Calculated properties

europium bismuth sulfide EuBi2S4 in Pnma / PBE+U / lattice parameter a 12.41 angstrom / unit-cell parameter b 4.057 angstrom / c-axis length 14.72 angstrom
ordered In0.5Al0.5N in Pna21, uniaxially strained by +2% along [010] / DFT-HSE06 / calculated bandgap 2.71 eV [experiment: In0.5Al0.5N (alloy, wurtzite, P63mc): optical gap = 2.56 eV (film, sputtered on sapphire, degenerate n-type 10^20-10^21 cm-3, Burstein-Moss shifted)]